Q: What does HSE06 give for Cd3Zn2Te5 (space group R3m) (+1.5% uniaxial strain along [11-20]) (remark: without LO-TO splitting)?
A: The highest zone-center phonon frequency is 185 cm-1.

Q: What does EAM (force field) give for Ni4Au (space group R-3m) (remark: without LO-TO splitting)?
A: The highest zone-center phonon frequency is 288 cm-1.

Task: estimate the PBEsol result for Sn5Se3Te2 (space group Immm) (remark: without LO-TO splitting).
Answer: highest zone-center phonon frequency 144 cm-1

Task: estimate the rev-vdW-DF2 result for AlBN2 (space group Pm) (remark: without LO-TO splitting).
Answer: highest zone-center phonon frequency 1388 cm-1

Task: estimate the PBEsol result for FeAl (space group Pm-3m) (remark: without LO-TO splitting).
Answer: highest zone-center phonon frequency 360 cm-1

Task: estimate the r2SCAN result for MoRh (space group P2/m) (remark: without LO-TO splitting).
Answer: highest zone-center phonon frequency 240 cm-1

Task: estimate the PET-OMat-S (machine-learned potential) result for BaNiCu (space group P-6m2) (remark: without LO-TO splitting).
Answer: highest zone-center phonon frequency 191 cm-1

Task: estimate the r2SCAN result for TiW (space group Fd-3m) (remark: without LO-TO splitting).
Answer: highest zone-center phonon frequency 249 cm-1

Q: What does PET-OMAD-S (machine-learned potential) give for TiAuGa (space group F-43m) (remark: without LO-TO splitting)?
A: The highest zone-center phonon frequency is 233 cm-1.

Task: estimate the HSE03 result for MgAgGaTe3 (space group Cm) (remark: without LO-TO splitting).
Answer: highest zone-center phonon frequency 261 cm-1

Q: What does r2SCAN give for CaScSeS (space group R3m) (remark: without LO-TO splitting)?
A: The highest zone-center phonon frequency is 294 cm-1.

Q: What does HISS give for NaIn2BiI6 (space group R3) (remark: without LO-TO splitting)?
A: The highest zone-center phonon frequency is 124 cm-1.

Q: What does HSE06 give for TaNiGe2 (space group P4/mmm) (remark: without LO-TO splitting)?
A: The highest zone-center phonon frequency is 199 cm-1.

Q: What does PBEsol give for Rh3Ir (space group Pm-3m) (-1.5% uniaxial strain along [001]) (remark: without LO-TO splitting)?
A: The highest zone-center phonon frequency is 241 cm-1.

Q: What does HSE06 give for NaTl4Br3I2 (space group C2/m) (remark: without LO-TO splitting)?
A: The highest zone-center phonon frequency is 173 cm-1.

Q: What does PBEsol give for CaCd5As4 (space group P-3m1) (remark: without LO-TO splitting)?
A: The highest zone-center phonon frequency is 190 cm-1.